DFT results

reduced-density amorphous InGaZnO<sub>4</sub> (ρ = 5.24 g cm⁻³), In atom (neighbours O at 2.04, 2.11, 2.16 and 2.51 Å; nearest metal Zn at 3.05 Å; 1.94 Å from the defect) with the most spin in its sphere at an O vacancy holding one H (charge 0; as H on metal; the missing O was bonded to 2 In and 1 Zn; nearest metals In at 1.8 Å, In at 1.9 Å, Zn at 2.2 Å, Zn at 2.5 Å and In at 3.5 Å) / LAK on r2SCAN geometries (remark: a learned potential made the glass; this form is never the stable one in HSE06) / net s spin on the atom (in its PAW sphere) 0.090 electrons / net p spin on the atom (in its PAW sphere) 0.070 electrons / net d spin on the atom (in its PAW sphere) 0.008 electrons